Simulation summary

compound, symmetry, case, theory, γ_surf [J m⁻²]
cubic CoH₆LiNa₂, "Fm3̄m, #225", "(110) face, 7.4 Å film", DFT (PBEsol), 0.6